First-principles data

Q: What does PBEsol on HSE06 geometries give for a pair made of vanadium incorporated on the Si sublattice and S incorporated on the C sublattice in 4H-CSi (4H host, +2 charge state, spin-1/2 center at quasi-cubic C and Si sites, symmetry close to Cs)?
A: The net spin on all the C atoms is 0.07 electrons, the net spin on all the S atoms is 0.01 electrons, the net spin on all the Si atoms is 0.09 electrons and the net spin on all the V atoms is 0.83 electrons.